Task: estimate the PBEsol on HSE06 geometries result for the As–H complex (As_Si–Hᵢ) in α-quartz SiO₂ (charge +1, spin 1/2, about C1 symmetry, nucleus: O with 1 Si at 1.66 Å and 1 As at 1.73 Å, 1.73 Å from the atom with the most spin) (remark: this charge is never the stable one).
Answer: Fermi contact hyperfine coupling a_iso of ¹⁷O -53.0 MHz, anisotropic ¹⁷O hyperfine coupling constant b (A∥ = a + 2b) -35.7 MHz, electric quadrupole interaction constant eQV_zz/h of O-17 -6.85 MHz and net unpaired spin inside the atomic Voronoi polyhedron 0.204 electrons